formula; symmetry; case; theory; remark; result
orthorhombic BaW₂O₆(111) surface; Cmcm, #63; -; r²SCAN; -; surface energy 1.04 J/m2
monoclinic Mn₄PdS₈; C2/m, #12; -; r²SCAN; -; formation energy -0.75 eV/atom
Zn3Mn9O16; P-4m2; -; r2SCAN+rVV10; -; volume 10.7 Å³/atom
orthorhombic ScSbTe(001) surface; Pnma, #62; -; r²SCAN; -; surface energy 0.46 J/m2
AgSb2F12; P-1; -; r²SCAN; -; "shear modulus 8 GPa; Young's modulus 21 GPa"
chalcopyrite magnesium silicon arsenide; -; bands: hse06, direction: fastest, kelvin: 300, field: 100, length: 50, height: 0.53; ensemble Monte Carlo (on r2SCAN's valleys corrected by HSE06, with an input set by hand); with an input chosen by hand; "mean velocity of electrons over their first 50 nm at 100 kV/cm 1.84 10⁷ cm/s; electron mobility along the field by Monte Carlo 570 cm²/(V s)"
trigonal CaMg₂Sb₂; P3̄m1, #164; -; full matrix elements in PBEsol, on HSE06's bands; -; "electron mobility from full matrix elements 140 cm²/(V s); hole mobility from full matrix elements 210 cm²/(V s)"
orthorhombic HoSnBi; Cmcm, #63; -; r2SCAN+rVV10, for the best-conducting or the mean polarisation; -; energy of the lowest plasmon for the best-conducting or the mean polarisation 14.29 eV
orthorhombic Y₂CuGe₄; Amm2, #38; -; r2SCAN+rVV10, from the Fermi surface; -; mean plasma frequency 4.06 eV
KNdO2; R-3m; -; PBEsol, with HSE06's band energies; -; "acoustic phonons' share of the electrons' resistance, to the nearest 5% 5 %; momentum relaxation time of electrons 14 fs; electron mobility from full matrix elements, along the best axis 37 cm²/(V s); size of the Seebeck coefficient with 10¹⁸ electrons per cm³, by that model 490 μV/K; electrons' density-of-states mass on HSE06's bands 1.52 mₑ; electron mobility in the basal plane, where the crystal is tetragonal, trigonal or hexagonal 37 cm²/(V s)"
orthorhombic CaMgSb₂; Pnma, #62; -; r²SCAN; -; formation energy -0.78 eV/atom
rhombohedral Ba₂Pt; R3̄m, #166; -; the Boltzmann equation for a metal (on r2SCAN's electron-phonon coupling, with PBEsol's spin-orbit correction); -; "mean free path of electrons at 300 K in r2SCAN, with any correction for spin-orbit coupling 16.5 nm; phonon-limited resistivity at 300 K in r2SCAN, with any correction for spin-orbit coupling 26.13 μΩ cm; resistivity at 300 K of a square wire 8 nm wide in r2SCAN, with any correction for spin-orbit coupling 63.0 μΩ cm; Drude lifetime of the electrons at 300 K in r2SCAN, with any correction for spin-orbit coupling 31.6 fs; ratio of the highest to the lowest resistivity by direction 1.23; phonon-limited resistivity at 300 K along the best direction 24.48 μΩ cm"
monoclinic NaPH₂ (sodium dihydrogen phosphide); C2/c, #15; -; strained cells' stresses (r2SCAN+rVV10); -; longitudinal modulus, as AMSET was given it 30 GPa
rhombohedral lead metaniobate; R3m, #160; -; r2SCAN+rVV10; -; formation energy -2.64 eV/atom
rhombohedral ordered Ga₀.₅Al₀.₅Sb; R3m, #160; -; G0W0 from r2SCAN (with r2SCAN's spin-orbit coupling added); -; "calculated least direct gap by G0W0 with spin-orbit coupling 0.98 eV; calculated excess of the least direct gap over the band gap by G0W0 with spin-orbit coupling 0.00 eV"
tetragonal Cu₁₂Al₃Si; P4/mmm, #123; -; r²SCAN; -; net magnetic moment 0.00 μB/atom
tetragonal CsCd₄P₃; P4/mmm, #123; -; r2SCAN+rVV10; -; "density 5.47 g/cm³; energy above competing phases 4 meV/atom; cohesive energy 2.38 eV/atom"
orthorhombic Ba₃VO₆; Cmc2₁, #36; -; r²SCAN; the magnetic order is undecided; "largest atomic moment 0.51 μB; magnetisation 0.06 T; lead of parallel spins over the best other order 1 meV per magnetic atom"
rhombohedral Ba₃Lu₄O₉; R3, #146; -; r2SCAN+rVV10; -; "largest coupling of a longitudinal thickness vibration 0.2 %; largest longitudinal piezoelectric strain coefficient 2.19 pC/N; largest longitudinal piezoelectric stress coefficient 0.40 C/m²; largest transverse coefficient e31,f of a clamped film 0.42 C/m²; largest longitudinal piezoelectric voltage coefficient 13.0 mV m/N; largest harvesting figure e31,f²/ε 1.1 GPa"
hexagonal SrHgPb; P6₃mc, #186; -; r2SCAN+rVV10; -; "density 9.22 g/cm³; energy above competing phases -40 meV/atom; cohesive energy 2.53 eV/atom; states at Fermi level 0.11 per eV per atom"
tetragonal SmPtSi; I4₁md, #109; -; r²SCAN; 4f moments left out; net magnetic moment 0.00 μB/atom
tetragonal HgIn₂GeAs₄; I4̄2m, #121; temperature: 300, grain: 20; Boltzmann equation in PET-MAD, on a structure that the potential relaxed and DFT didn't; "without scattering by electrons; metallic, and in good metals electrons carry most of the heat; the lattice part leaves out scattering by electrons, so may be too high"; "mean lattice thermal conductivity at 300 K by the Boltzmann equation in a learned potential 5.55 W/(m K); lattice thermal conductivity in its best direction at 300 K by the Boltzmann equation in a learned potential 5.69 W/(m K); lattice thermal conductivity in its worst direction at 300 K by the Boltzmann equation in a learned potential 5.28 W/(m K); ratio of the best direction's lattice thermal conductivity to the worst's at 300 K by the Boltzmann equation in a learned potential 1.08; mean lattice thermal conductivity with one isotope of each element at 300 K by the Boltzmann equation in a learned potential 5.57 W/(m K); lattice thermal conductivity along a at 300 K by the Boltzmann equation in a learned potential 5.69 W/(m K)"
tetragonal Ca₂LaN; I4/mmm, #139; -; r²SCAN; the magnetic order is undecided; net magnetic moment 0.04 μB/atom
chalcopyrite zinc silicon nitride(101) surface; -; -; r²SCAN; may be polar; surface energy 2.87 J/m2